Calculated properties

formula & space group & system & functional & remark & result \\
\hline
diamond cubic Si & Fd-3m & Ga on Si's site next to interstitial H, in its lowest form at each charge & DFT-HSE06 & - & lowest eigenvalue of the elastic dipole tensor in charge state 0 (positive for lattice expansion) 5.9 eV; intermediate principal elastic dipole component, charge 0 (sign convention: positive = expansive) 6.5 eV; largest eigenvalue of the defect force-dipole tensor at charge 0 (positive when the defect expands the lattice) 9.1 eV \\
the aqueous cleavage of the Si-O bond of Si(OSiH3)(CH3)2-OSiH3 (a cluster model of a low-k organosilicate) by OH⁻ & - & 3 further explicit waters, etchant at 1 mol/L, associative path & PBE0-D3(BJ)/SMD//B3LYP-D4 & this method missed its lab check & Gibbs free energy barrier at 25 °C (largest rise from the reactants or any preceding minimum) 70.9 kJ/mol; log10 of the per-bond transition state theory rate in s⁻¹ at 25 °C in 1 M etchant 0.4 \\
monoclinic Ga$_2$O$_3$ (β phase, C2/m) with a substitutional Sc density of 6.3×10²⁰/cm³ (1.67% of the Ga lattice sites) & - & periodic supercell, dopant charge state q = 0, site next to 6 O, undoped r2SCAN cell parameters, SOC not included & LAK on r2SCAN geometries & not checked against measurements & scattering potential of the dopant for conduction electrons (product of cell volume and r.m.s. matrix element, wave vector change 0.56 Å⁻¹, 0.92 eV from the band edge) 36 eV Å³ \\
amorphous Al2O3 with 7.2 F per nm² & - & ligand transfer F* + SiCl3(CH3) → Cl* + SiFCl2(CH3), which hands Cl to a top Al atom (originally bonded to 2 O and 2 F), 1.11 nm² cell & r2SCAN+rVV10 & not checked against measurements; one patch of a glass that a learned potential made; the surface is metastable, as it has a lower form & energy of adsorption before the reaction step (negative if bound) -0.70 eV; energy change of reaction, separated reactants to products after desorption -0.29 eV; ΔE from separated reactants to adsorbed products, prior to desorption -0.77 eV; desorption energy of the gaseous reaction product 0.49 eV \\